Computed values

Q: What does r2SCAN give for Sc<sub>4</sub>PN<sub>3</sub> (space group Pm-3m, No. 221)?
A: The theoretical density is 3.937 g cm⁻³, the ⟨d<sub>NN</sub>⟩ is 2.371 Å, the a is 4.742 Å, the average distance between N and its 6 nearest neighbours is 2.371 Å and the average distance between P and its 6 nearest neighbours is 2.371 Å.

Task: estimate the r2SCAN result for PbHgLi<sub>2</sub>Te<sub>4</sub> (space group I-42m, No. 121).
Answer: theoretical density 5.729 g cm⁻³, ⟨d<sub>NN</sub>⟩ 2.768 Å, a 6.488 Å, c lattice constant 12.84 Å and average distance between Li and its 4 nearest neighbours 2.734 Å